| formula | symmetry | method | result |
|---|---|---|---|
| tetragonal ScNi₄P₃ | P4/mmm | r2SCAN | position of the reflectivity dip 610 nm; reflectivity at the dip wavelength 43 % |
| hexagonal RaAl(BO₃)F₂ | P6̄2c | r2SCAN | energy above the convex hull 0.0 meV/atom; E_coh 6.12 eV/atom; density 5.68 g/cm3; spin-orbit-corrected formation energy per atom -3.422 eV/atom |
| hexagonal ZrTiCSb | P6̄m2 | r2SCAN | magnitude of CQ(Ti) 6.45 MHz; Ti NQR frequency ν_NQR (highest line) 1.38 MHz; principal component of the electric field gradient at the carbon site 0.17 ×10²¹ V/m²; η of the EFG at C 0.00 |
| orthorhombic MgZrIn₂ | Cmmm | r2SCAN | occupation n_4d per Zr atom 3.3; centre of gravity of the occupied Zr 4d states with respect to the Fermi energy -1.55 eV; occupation n_5s per In atom 1.2; centre of gravity of the occupied In 5s states with respect to the Fermi energy -5.90 eV; occupation n_5p per In atom 2.5; centre of gravity of the occupied In 5p states with respect to the Fermi energy -2.93 eV |